Calculated properties

Task: estimate the r²SCAN+U result for Ni2O3 (Fddd).
Answer: formation energy -0.86 eV/atom
In experiments on Ni2O3 (phase not stated), the formation enthalpy is -489.5 kJ/mol.

Task: estimate the r2SCAN result for Ni3B2 (P4/mbm).
Answer: formation energy -0.20 eV/atom

Task: estimate the HSE06 result for MgBe3O4 (Pmn2_1).
Answer: formation energy -2.78 eV/atom

Q: What does r2SCAN give for LiFeAlH6 (P31c)?
A: The formation energy is -0.23 eV/atom.

Task: estimate the r²SCAN+rVV10 result for In2SbSe5 (C2/m).
Answer: formation energy -0.41 eV/atom

Task: estimate the r2SCAN result for CaIn3Ge4 (P2_1/m).
Answer: formation energy -0.19 eV/atom

Q: What does r2SCAN give for MgTcB4 (Cmmm)?
A: The formation energy is -0.25 eV/atom.

Task: estimate the r2SCAN result for Fe2Ru3Ga (P4/mmm).
Answer: formation energy -0.10 eV/atom

Task: estimate the r2SCAN result for NbCrCo2 (P3m1).
Answer: formation energy 0.03 eV/atom

Q: What does r2SCAN give for Nd2Tb4O8(O2) (C2/m)?
A: The formation energy is -3.53 eV/atom.

Task: estimate the r2SCAN result for TaNb2C2 (P-3m1) (no spin).
Answer: formation energy -0.59 eV/atom

Q: What does r2SCAN give for Sr9Ni2Pd19 (P-3m1)?
A: The formation energy is -0.57 eV/atom.

Task: estimate the r2SCAN result for BaCu4O5 (C2/m).
Answer: formation energy -1.18 eV/atom

Q: What does r²SCAN+U give for NaCo2O4 (P2_1/m)?
A: The formation energy is -1.32 eV/atom.

Q: What does r²SCAN+rVV10 give for Cs3Eu2F9 (P-3m1)?
A: The formation energy is -3.52 eV/atom.

Task: estimate the r²SCAN+rVV10 result for InAlBi2 (P4/nmm).
Answer: formation energy 0.12 eV/atom